formula & symmetry & method & computed energy band gap [eV] \\
\hline
NiIrSi & F-43m & r²SCAN & 0.0 \\